HISS predicts that Cl substituting for F in Fr2RbLuF6 in Fm-3m (1 in 18) has a calculated widest gap near the Fermi level of 7.475 eV and a calculated gap between filled and empty levels of 7.475 eV.
PBEsol predicts that the (110) surface of FeAuSb4 in P2/m (6.3 Å film) has a work function of 4.42 eV.